{"compound": "C2 Mo1 U1", "space_group": "Pnma, No. 62", "method": "DFT (r2SCAN)", "compression modulus [GPa]": 246}